MoSTe, two-dimensional structure
functional: PBE
remark: doubtful
E_vac − E_VBM: 4.39 eV

Fe2MnNi9 intermetallic (Cmmm)
functional: LDA
magnetic moment: 1.17 μB/atom

ordered Si0.5Ge0.5O2 (P21), -3% biaxial strain in the (001) plane
functional: PBE
remark: doubtful
directionally averaged hole effective mass (harmonic mean): 3.300 m_0

ordered Ge0.5Sn2.5N4 (R-3m)
functional: PET-MAD-S 1.6 (machine-learned potential)
wavenumber of the lowest-lying optical phonon at the Brillouin zone centre (negative if imaginary): 111.2 1/cm

tantalum niobium phosphide (Ta2NbP3) (P-3m1)
functional: r2SCAN
elastic constant C33: 254.7 GPa
elastic constant C44: 137.8 GPa
Poisson's ratio (Hill): 0.284
isotropic aggregate VP: 5.714 km s⁻¹
polycrystalline transverse sound velocity: 3.136 km s⁻¹
Debye temperature ΘD from the average sound velocity: 411.9 K

lithium tin nitride (LiSnN) (P63mc)
functional: PBE+D2
remark: doubtful: it includes the strain energy of another functional's geometry
formation energy: -0.38 eV/atom

ordered Hf0.5Zr0.5O2 (P21/m), +1.12% shear strain between [001] and [010]
functional: MACE-MPA-0+D3(BJ) (machine-learned potential)
ΔE vs. the undeformed cell: 0.301 meV/atom
τ_shear: 0.699 GPa

iridium platinum nickel silicide (Ir2PtNiSi4) (Amm2)
functional: PBEsol
distance from Ir to its farthest first-shell neighbor: 2.540 Å

Ti4LaSr2NaO12 (P-42m), +0.8% biaxial strain in the (001) plane
functional: r2SCAN+D3(BJ)
calculated min. direct gap: 2.286 eV

IrAgCuAl9 intermetallic (P4mm), +1.5% biaxial strain in the (001) plane
functional: PBEsol
lattice parameter a: 3.990 Å
length of lattice vector c: 11.61 Å
mass per unit volume: 5.449 g/cm^3
average nearest-neighbor distance: 2.742 Å
shortest Ag–neighbor distance in the first coordination shell: 2.822 Å
distance from Ag to its farthest first-shell neighbor: 2.895 Å

delta-MoN (P63mc), +1.2% biaxial strain in the (0001) plane
functional: PBE
relative change in the (0001) interplanar spacing: -0.695 %

LuCu2Tl intermetallic (Fm-3m)
functional: PBEsol
volume: 17.1 Å³ per atom